Computed values

Ba2LuTaO6 (P21/c) by r2SCAN => calculated density 8.11 g cm⁻³, formation energy ΔE_cp relative to the most competing phases 181 meV per atom, cohesive energy E_c 6.65 eV/atom
tetragonal Cs₂CaSbI (#129) by HSE06 => computed E_gap 2.44 eV
rhombohedral KCaF₃ (#167) by r²SCAN0 => total magnetic moment per atom 0.00 Bohr magnetons per atom
rhombohedral Sr₂Lu₂Hg₃O₈ (#166) by r2SCAN => total magnetic moment per atom 0.00 Bohr magnetons per atom